We ran GGA-PBEsol on Cu substituting for Li in LiC6 (P6/mmm) (under -3% of biaxial strain in the (0001) plane, 1 in 6) and found that its electronic density of states near the Fermi level (within about 0.4 eV) is 0.161 states/eV per atom.